First-principles data

When a Cu atom occupying a Si lattice site in α-quartz silica (charge -1, spin 1, about C2 symmetry, nucleus: O with 1 Si at 1.59 Å and 1 Cu at 1.82 Å, 1.82 Å from the atom with the most spin, mean of 2 alike) is calculated with DD-PBE0 on HSE06 geometries, the isotropic ¹⁷O hyperfine constant A_iso is -37.5 MHz, the ¹⁷O dipolar hyperfine coupling T (A∥ = a_iso + 2T) is -16.2 MHz, the electric quadrupole interaction constant eQV_zz/h of O-17 is -5.85 MHz and the site spin magnetisation (Voronoi-cell integration) is 0.207 electrons.
We ran PBEsol on HSE06 geometries on a Cu atom occupying a Hf lattice site in baddeleyite-type hafnium oxide (charge -2, spin 1/2, about C1 symmetry, nucleus: O with 1 Cu at 2.11 Å and 3 Hf at 2.12 to 2.22 Å, 2.11 Å from the atom with the most spin) and found that its isotropic ¹⁷O hyperfine constant A_iso is -40.9 MHz, its ¹⁷O dipolar hyperfine coupling T (A∥ = a_iso + 2T) is -15.4 MHz, its electric quadrupole interaction constant eQV_zz/h of O-17 is -1.79 MHz and its site spin magnetisation (Voronoi-cell integration) is 0.094 electrons.